When the Y–Cu complex (Y_{Hf}–Cu_{i}) in monoclinic HfO2 (P21/c) (charge +1, spin 1/2, about C1 symmetry, nucleus: Hf with 7 O at 2.05 to 2.20 Å and 1 Cu at 2.55 Å, 2.55 Å from the atom with the most spin) is calculated with r2SCAN on HSE06 geometries, the net spin on the atom (in its Voronoi cell) is -0.005 electrons.